crystal  symmetry  system  functional  remark  result
Mg4AuCu  I422  Mn substituting for Cu, 1 in 4  GGA-PBEsol  doubtful  net spin moment of the cell 2.906 μB
YRhAl4Ge2  R-3m  (11-20) surface, 10.2 Å film  r2SCAN+D3(BJ)+SOC  doubtful  density of states within about 0.2 eV of the Fermi level 0.308 states/eV per atom
BaCo2F6(11-20) surface  P-31m, No. 162  10.6 Å thin film  PET-OMat-S (machine-learned potential)  -  surface energy 0.47 J/m2
LaRhP  I41md, No. 109  yttrium on the lanthanum site, 1/10 substitution  SevenNet-l3i5 (machine-learned potential)  -  substitution energy 0.13 eV